[HSE06] LaSc2ZnN in P4/mmm, tetragonal: formation energy = -0.81 eV per atom